{"compound": "H-terminated Si(100)-(2×1) (one H per dimer atom)", "system": "band of the scissor of CH2 bonded to two C (mixed with the antisymmetric deformation of CH3 bonded to O; one mode per cell) at the reacting site after the step Si-H* + Si(nPr)(OMe)3 → Si-Si(nPr)(OMe)2* + MeOH, cell area 1.2 nm²", "method": "r2SCAN+rVV10", "remark": "the product may have lower forms", "share of the named motion in the band [%]": 47}
{"compound": "α-cristobalite SiO2(101) slab bearing 4.9 single silanols (≡Si-OH) per square nanometer of surface", "system": "band of the rock of CH2 bonded to C and N (mixed with the rock of CH3 bonded to C; the lower in wavenumber of 2 such; 2 modes per cell) at the reacting site after the step O-H* + Hf(NEtMe)4 → O-Hf(NEtMe)3* + HNEtMe, cell area 1.6 nm²", "method": "r2SCAN+rVV10", "remark": "the product may have lower forms", "share of the named motion in the band [%]": 46}